Computed values

Compound & Case & Theory & Remark & Result \\
\hline
Si dangling bond backed by two Si and one Ge near the interface of the HfO$_{2}$/SiO$_{2}$ stack on Si$_{0.75}$Ge$_{0.25}$(001) strained to Si & 0.4 Å into the Si0.75Ge0.25 from interface 1, the upper (001) face of Si0.75Ge0.25 against SiO2, total charge 0, reaction: Si• + H2O → Si-OH + H & HSE06 & one path at one site in one model; the released atom ends up bonded, not free; the start differs between HSE06 and r2SCAN; not checked against measurements & forward barrier height 1.07 eV \\
•Ga≡N3 defect near the SiO$_{2}$/GaN(1$\bar{1}$00) interface & 0.7 Å into the GaN from interface 1, total charge 0, reaction: Ga• + H2 → Ga-H + H & RPBE & one path at one site in one model; a doubtful saddle; no saddle lies above both ends; not checked against measurements & forward barrier height 1.09 eV \\
regular zinc-oxygen bond near the interface of amorphous Al$_{2}$O$_{3}$ on amorphous InGaZn$_{4}$O$_{7}$ & 0.1 Å into the amorphous InGaZn4O7 from interface 2, total charge 0, reaction: Zn-O + H2 → Zn-H + H-O & r2SCAN & one path at one site in one model; not checked against measurements & forward barrier height 0.91 eV; reverse barrier 0.97 eV; reaction energy -0.06 eV \\
oxygen vacancy near the a-HfO$_{2}$/a-InGa$_{3}$Zn$_{2}$O$_{8}$ interface & 0.1 Å into the amorphous HfO2 from interface 2, total charge +2, reaction: H in the O vacancy + H on a nearby anion → the vacancy + H2 & HISS & one path at one site in one model; an end point may not be fully relaxed; the reactants have a lower arrangement; not checked against measurements & forward barrier height 0.47 eV \\